First-principles data

Task: estimate the GGA-PBEsol result for Ag2PbSiS2Se2 (C2).
Answer: lowest optical phonon frequency at Γ (imaginary shown as negative) 28.40 cm⁻¹

Q: What does r²SCAN give for Li2Tl2STe3 (C2) (+1% biaxial strain in the (001) plane, other dimensions held)?
A: The lowest optical phonon frequency at Γ (imaginary shown as negative) is 40.20 cm⁻¹.

Q: What does GGA-PBEsol give for PdB2O4 (C2/c)?
A: The lowest optical phonon frequency at Γ (imaginary shown as negative) is 140.3 cm⁻¹.

Task: estimate the MACE-MPA-0 (machine-learned potential) result for AgCu2Al4 (I4/mmm).
Answer: lowest optical phonon frequency at Γ (imaginary shown as negative) -80.18 cm⁻¹

Task: estimate the GGA-PBEsol result for Ce2CuO4 (Cmce).
Answer: lowest optical phonon frequency at Γ (imaginary shown as negative) -112.7 cm⁻¹

Task: estimate the GGA-PBEsol result for Nb3Mo5 (C2).
Answer: lowest optical phonon frequency at Γ (imaginary shown as negative) 171.7 cm⁻¹, electron-phonon interaction constant lambda 0.263 and electron mean free path at 300 K 16.44 nm

Q: What does PET-MAD-S 1.6 (machine-learned potential) give for LaAuN (P4/nmm)?
A: The lowest optical phonon frequency at Γ (imaginary shown as negative) is 71.14 cm⁻¹.

Q: What does HSE give for MgAg2SiSe4 (I-42m)?
A: The lowest optical phonon frequency at Γ (imaginary shown as negative) is 43.31 cm⁻¹.

Task: estimate the PET-MAD-S 1.6 (machine-learned potential) result for Ag3PS4 (P-43m) (+1.5% biaxial strain in the (111) plane, other dimensions held).
Answer: lowest optical phonon frequency at Γ (imaginary shown as negative) 28.74 cm⁻¹

Q: What does GGA-PBEsol give for Cs3TeO4F (P-43m) (+3% biaxial strain in the (111) plane, other dimensions held)?
A: The lowest optical phonon frequency at Γ (imaginary shown as negative) is 40.22 cm⁻¹, the mean clamped-ion dielectric constant is 2.537, the n_avg (long-wavelength limit, mean over directions) is 1.593 and the Δn (ne − no) is 0.001.

Q: What does r²SCAN give for Sr4TiSnO8 (C2/m)?
A: The lowest optical phonon frequency at Γ (imaginary shown as negative) is 49.63 cm⁻¹, the mean clamped-ion dielectric constant is 4.005 and the n_avg (long-wavelength limit, mean over directions) is 2.001.

Task: estimate the SOGGA result for CsIrS2 (R-3m).
Answer: lowest optical phonon frequency at Γ (imaginary shown as negative) 66.74 cm⁻¹, mean clamped-ion dielectric constant 9.944 and n_avg (long-wavelength limit, mean over directions) 3.153

Q: What does MACE-MPA-0 (machine-learned potential) give for Fe3Sn2Pb (P-6m2)?
A: The lowest optical phonon frequency at Γ (imaginary shown as negative) is 71.83 cm⁻¹.

Q: What does HSE give for Zr2O (P-3m1)?
A: The lowest optical phonon frequency at Γ (imaginary shown as negative) is 125.9 cm⁻¹.

Task: estimate the GGA-PBEsol result for Ba2CdB2O6 (C2/m) (+3% uniaxial strain along [010]).
Answer: lowest optical phonon frequency at Γ (imaginary shown as negative) 80.75 cm⁻¹, mean clamped-ion dielectric constant 3.681 and n_avg (long-wavelength limit, mean over directions) 1.919

Q: What does HSEsol give for AlB2-type titanium diboride?
A: The lowest optical phonon frequency at Γ (imaginary shown as negative) is 548.0 cm⁻¹.